Calculated properties

We ran HSE06 with spin-orbit coupling on lutetium bismuth hafnium oxide (Lu2Bi2Hf3O12) in No. 2 and found that its E_g,dir − E_g (HSE06+SOC) is 0.17 eV and its HSE06 band gap reduction due to spin-orbit coupling is 0.51 eV.
We ran HSE06 with spin-orbit coupling on LiIn5Se4S4 in No. 111 and found that its E_g,dir − E_g (HSE06+SOC) is 0.00 eV and its HSE06 band gap reduction due to spin-orbit coupling is 0.08 eV.